DFT results

| compound | symmetry | theory | unscreened plasma frequency [eV] | rms electron group velocity at E$_F$ [×10⁵ m/s] | ρλ [×10⁻¹⁶ Ω m²] | lowest free-carrier plasma energy [eV] | largest principal plasma frequency [eV] | resistivity–mean free path product along the best axis [×10⁻¹⁶ Ω m²] |
|---|---|---|---|---|---|---|---|---|
| Zr$_6$AuIn | P4/mmm | r2SCAN meta-GGA | 3.28 | 3.24 | 16.2 | 3.01 | 3.41 | 14.9 |